First-principles data

According to PBEsol, the rock-salt cesium chloride (0 0 1) surface (Fm-3m, No. 225) (3.4 Å film) has a γ_surf of 0.11 J/m^2.
According to PET-MAD-S 1.6 (machine-learned potential), the (0001) surface of hcp Ru (P63/mmc) (12.7 Å film) has a γ_surf of 2.75 J/m^2.
According to PBEsol, the O5TiW (1 0 0) surface (Pmn21, No. 31) (7.6 Å film) has a γ_surf of 0.53 J/m^2.
At the PET-MAD-S 1.6 (machine-learned potential) level, the Si4TaTi (0 1 0) surface (P21/m, No. 11) (5.4 Å film) shows a γ_surf of 1.88 J/m^2.
At the PBE level, the CoMn2O3 (0 0 1) surface (Immm, No. 71) (13.4 Å film) (remark: doubtful: it includes the strain energy of another functional's geometry) shows a γ_surf of 1.45 J/m^2.
According to PBEsol, the CaO2Sr (11-20) surface (P-6m2, No. 187) (5.1 Å film) has a γ_surf of 1.22 J/m^2.
According to PBE+D3(BJ), the (1 1 0) surface of sinoite (disilicon dinitride oxide) (9.3 Å film) (remark: doubtful: it includes the strain energy of another functional's geometry) has a γ_surf of 2.05 J/m^2.
At the PBEsol level, the (110) surface of zinc-blende CdSe (F-43m) (8.6 Å film) shows a γ_surf of 0.33 J/m^2.
At the vdW-DF-cx level, the Co3Cu2 (0 0 1) surface (Immm, No. 71) (6.3 Å film) (remark: doubtful: it includes the strain energy of another functional's geometry) shows a γ_surf of 2.56 J/m^2.
According to PET-MAD-S 1.6 (machine-learned potential), the (010) surface of HfZrTiN3 (Imm2) (6.7 Å film) has a γ_surf of 1.42 J/m^2.
At the PBE level, the (110) surface of MgZnSe2 (P4/mmm) (10.9 Å film) shows a γ_surf of 0.20 J/m^2.
According to PBE, the face-centered cubic titanium (1 1 0) surface (18.6 Å film) (remark: doubtful: it includes the strain energy of another functional's geometry) has a γ_surf of 1.86 J/m^2. In experiments on Ti (P63/mmc), the mean surface energy is 1.7 J/m².